{"compound": "reaction Ru(acac)3* → Ru(CH3C(O)CC(CH3)O)(acac)2* + H* on Al-terminated RuAl(100) precovered with 1.9 CH3CH(CH2)CH3 per nm²", "system": "1.61 nm² cell, acac: acetylacetonate", "method": "rev-vdW-DF2", "C-H distance in the transition state (breaking bond) [Å]": 1.69, "magnitude of the transition state's imaginary frequency (rigid slab) [cm-1]": 1294, "net Bader charge on the adsorbate in the transition state [e]": -3.04, "zero-point correction to the forward barrier [eV]": -0.21}
{"compound": "the reaction CH3OH* → CH3* + OH* on Ru(0001) precovered with 5.9 C2H5 per nm²", "system": "1.02 nm² cell", "method": "rev-vdW-DF2", "remark": "this method missed its lab check on clean surfaces' barriers; the program warned about an electronic state; a lower path, on which other bonds change too, may exist; it binds differently on the clean surface", "energy of the transition state less that on the clean surface, both relative to the gas [eV]": 0.98}
{"compound": "ZrF4 (β polymorph), (100) surface", "system": "reaction Zr(N2H4)* + 4 F* → Zr vacancy + ZrF4(N2H4)(g) at a top Zr atom (originally bonded to 6 F), 1.54 nm² surface cell", "method": "rev-vdW-DF2//r2SCAN+rVV10", "remark": "not checked against measurements; a state may be metastable", "desorption energy of the etch product [eV]": 3.31}
{"compound": "atomic nitrogen on the aluminum/cobalt-terminated CoAl(110) surface precovered with oxygen at 14.3 atoms/nm²", "system": "surface cell area 0.91 nm²", "method": "r2SCAN+rVV10//rev-vdW-DF2", "remark": "the same calculation in rev-vdW-DF2 missed its lab check on clean surfaces; the surface itself rearranges; the energy of spin polarization is rev-vdW-DF2's; the layer rearranges into a lower form than its reference; an adsorbed state may be short-lived; may include a further rebuilding of the surface; the layer is metastable; the slab's lower magnetic state isn't used", "formation energy (against NH3(g) and H2(g)) [eV]": 0.15}
{"compound": "hydrolytic cleavage in water of the silicon–fluorine bond on a halogen-etched silicon surface modeled as a Si(SiH3)3–F cluster", "system": "associative pathway in pure water, 6 extra explicit H2O", "method": "LC-ωPBE-D3(BJ)/SMD//B3LYP-D4", "remark": "this method missed its lab check; the change with temperature is unreliable; rough, as its top isn't a saddle", "log10 of the Eyring rate per bond in s⁻¹ (80 °C, in pure water)": 2.7}
{"compound": "Ru segregated to the Σ3 (112)[1-10] coherent twin STGB in body-centred cubic W", "system": "solute coverage 1.36 atoms/nm²", "method": "DFT (r2SCAN)", "remark": "this method missed its lab check", "segregation energy from its most stable site in bulk W (negative if bound) (most stable site) [eV]": -0.63}
{"compound": "amorphous In-Zn oxide (In:Zn = 5:1)", "system": "O atom (bonded to 3 In and 1 Zn at 1.95 to 2.47 Å), defect-free, quenched sample 5", "method": "r2SCAN with semicore states", "remark": "such values missed their lab check; a learned potential made the glass; the sign means little, as η is near 1", "quadrupole coupling C_Q of ¹⁷O [MHz]": 2.09}
{"compound": "bare GaN(10-10)", "system": "ordered monolayer of the phosphonic acid C2H7O3P (R-PO(OH)2 → RPO3H* + H*, R = ethyl, H* on a surface anion), 3.04 molecules per nm², 1 per cell", "method": "rev-vdW-DF2", "remark": "not checked against measurements; protons moved, so the layer isn't quite the equation's product", "reaction energy per molecule (from the uncoated surface and the gas, negative if favourable) [eV]": -5.32, "reaction energy per area (from the uncoated surface and the gas, negative if favourable) [eV/nm²]": -16.2}
{"compound": "bare Al(111)", "system": "ordered monolayer of the alkyne C12H5F17 (R-C≡CH → RCC* + ½ H2, R = 1H,1H,2H,2H-perfluorodecyl), 3.63 molecules per nm², 1 per cell", "method": "r2SCAN+rVV10 on rev-vdW-DF2 geometries", "remark": "this kind of calculation missed its lab check; such changes were mostly too negative; a thicker slab binds a little more weakly", "change in work function on coating [eV]": 0.37}
{"compound": "α-cristobalite SiO2(101) with 4.9 F per nm²", "system": "ligand transfer F* + B(OCH3)3 → OCH3* + BF(OCH3)2, which hands OCH3 to a top Si atom (originally bonded to 3 O and 1 F), 1.63 nm² cell", "method": "r2SCAN+rVV10", "remark": "this method missed its lab check on barriers", "activation barrier (from the adsorbed state) [eV]": 0.77, "transition-state energy (relative to the separated reactants) [eV]": 0.35, "reverse barrier (from the adsorbed products) [eV]": 0.68, "overall barrier (largest rise from any state to a later one, desorption included) [eV]": 0.77}
{"compound": "the gas-phase ligand exchange Hf(CH3)2I2 + Al(CH3)3 → Hf(CH3)3I + Al(CH3)2I", "method": "ωB97X-D3(BJ)", "reaction entropy at 298 K and 1 bar [J/(mol K)]": 19.0, "zero-point contribution to the reaction enthalpy [kJ/mol]": -2.9}
{"compound": "amorphous In-Ga-Zn oxide (In:Ga:Zn = 2:1:2)", "system": "O atom (bonded to 1 In, 1 Ga and 2 Zn; 3.36 Å from the defect) at an O vacancy holding one H (charge +1; as H on metal; the missing O was bonded to 2 In and 1 Zn; nearest metals In at 2.1 Å, Zn at 2.5 Å, Zn at 2.6 Å, In at 2.7 Å and Zn at 3.2 Å)", "method": "DFT (r2SCAN)", "remark": "not checked against measurements; a learned potential made the glass; without the cell's charged background, about 0.2 eV higher per unit of positive charge; with the core hole its sign may differ", "initial-state O 1s binding-energy shift (relative to its element's mean in the defect-free film) [eV]": 0.38, "initial-state O 1s binding-energy shift (relative to the same atom without the defect) [eV]": -0.03}